Calculated properties

* monoclinic Co4NiSi10 (space group C2/m), neutral interstitial silicon (Si_i), cell size N_atoms = 45: GGA-PBE largest displacement magnitude among host-lattice atoms 2.056 Å
* Cs2PdPt2Se4 (space group Fmmm), (110) surface, 5.7 Å film: GGA-PBEsol (remark: doubtful: the cells may differ in a second way, such as a distortion that only some of them made, so their differences needn't come from the stated change) surface energy γ 0.7 J/m²
* rhombohedral ScZnAlO4 (space group R3m): GGA-PBEsol (remark: without LO-TO splitting) ω_max(Γ) 773 cm-1
* face-centered cubic Sn, (001) facet, 9.5 Å thick film: r²SCAN electron work function 4.2 eV [experiment: Sn (I41/amd): work function 4.38 eV (clean surface in vacuum)]
* tetragonal Bi2O2Se (space group I4/mmm), (100) facet, 3.9 Å thick film: PBE0 ionisation energy 5.8 eV [experiment: Bi2O2Se (I4/mmm): ionisation energy 5.1 eV (n-type, valence band level)]
* tetragonal SiO2 (space group I4/mcm), neutral silicon vacancy (V_Si), cell size N_atoms = 24: GGA-PBE total spin moment per cell 4 μB, max. atomic spin moment ms 0.966 μB
* wurtzite GaN, (10-10) facet, 5.6 Å thick film: HSE06@PBE calculated direct band gap 3.062 eV [experiment: bulk GaN (wurtzite, P63mc): band gap 3.4 eV (at Γ)]
* CdZrNi2In (space group Cmmm): MACE-MPA-0 (machine-learned potential) (remark: doubtful: it relaxed to a cell whose proportions differ from the given one's by over 8%) volume per atom 17 Å^3/atom